crystal & symmetry & case & theory & D(E) averaged from about 0.2 eV below to about 0.2 eV above E_F [states/eV per atom] \\
\hline
Ga4NAs3 & Cm, No. 8 & at a pressure of 2.5 GPa & PBEsol & 0.059 \\
Sc4NbP5 & Immm, No. 71 & - & r2SCAN & 0.252 \\
Ti2WSn & Cmcm, No. 63 & - & r2SCAN & 0.340 \\
Ba2GaSn2 & Cmc21, No. 36 & - & PBEsol & 0.659 \\